First-principles data

crystal & space group & system & theory & calculated Kane energy at the minimum direct band gap [eV] \\
\hline
CoGeTeO$_{6}$ & P4$_{2}$nm & gap: HSE06, wavelength: 589, thickness: 500 & r2SCAN+U & 0.00 \\
Zn2NiO4 & P4122 & gap: HSE06, wavelength: 589, thickness: 500 & r2SCAN & 0.30 \\